Computed values

We ran r²SCAN on LaCu10In (Pmmm) and found that its field gradient Vzz (La) is 7.63 ×10²¹ V/m², its field gradient's asymmetry (La) is 0.06, its quadrupole coupling size (La) is 38.0 MHz, its highest NQR line (La) is 8.14 MHz, its field gradient Vzz (In) is 12.3 ×10²¹ V/m² and its field gradient's asymmetry (In) is 0.14.
We ran r²SCAN on La₂Al₃Ge (Pmm2) (remark: metallic, and in good metals electrons carry most of the heat) and found that its electronic thermal conductivity by Wiedemann Franz at 300 K is 17 W/(m K), its bulk over shear modulus is 1.30, its longitudinal sound speed is 5.43 km/s, its transverse sound speed is 3.35 km/s, its mean sound speed is 3.69 km/s, its Debye temperature is 378 K and its minimum lattice thermal conductivity is 0.80 W/(m K).
We ran r2SCAN+rVV10 on RbInSnBr₆ (P312) and found that its nearest neighbours (In–Br) is 2.69 Å, its nearest neighbours (Sn–Br) is 2.98 Å and its nearest neighbours (Rb–Br) is 3.37 Å.
We ran r²SCAN on Cs₂NdNpO₆ (Fm-3m) and found that its distance to the next valence band is 0.00 eV.
We ran r²SCAN on YTi₄Ru₅ (P4/mmm) and found that its shear modulus is 93.3 GPa, its Young's modulus is 242 GPa, its Poisson ratio is 0.29, its density is 8.48 g/cm³, its hydrostatic bulk modulus is 196 GPa and its universal anisotropy index is 0.51.
When YbNiGa₂ (Cmcm) is calculated with r²SCAN, the plasma frequency is 4.05 eV, the rms Fermi velocity is 3.51 ×10⁵ m/s, the resistivity times mean free path is 11.2 ×10⁻¹⁶ Ω m², the lowest plasma frequency is 3.47 eV, the highest plasma frequency is 4.44 eV and the resistivity times mean free path along best axis is 9.34 ×10⁻¹⁶ Ω m².
We ran r²SCAN on TiNbP₂ (P-3m1) and found that its net magnetic moment is 0.0 μB/atom.
When LiMgVO₄ (Cmcm) is calculated with r²SCAN, the quadrupole coupling size (Mg) is 2.24 MHz, the highest NQR line (Mg) is 0.646 MHz, the field gradient Vzz (V) is 1.41 ×10²¹ V/m², the field gradient's asymmetry (V) is 0.15, the quadrupole coupling size (V) is 1.78 MHz and the highest NQR line (V) is 0.380 MHz.
When CuZnSi2O6 (C2/c) is calculated with r²SCAN, the mean electron effective mass is 15.00 m_e.
We ran r2SCAN+rVV10 on ZnV2O2F8 (P-1) and found that its quadrupole coupling size (V) is 3.37 MHz, its highest NQR line (V) is 0.680 MHz, its field gradient Vzz (O) is -2.10 ×10²¹ V/m², its field gradient's asymmetry (O) is 0.34, its quadrupole coupling size (O) is 1.30 MHz and its highest NQR line (O) is 0.381 MHz.
When Ti₄C₂SbSe (P-6m2) is calculated with r²SCAN, the resistivity times mean free path along worst axis is 33.8 ×10⁻¹⁶ Ω m².
When CaMg₅Rh₆ (Immm) is calculated with r²SCAN, the calculated band gap is 0.0 eV.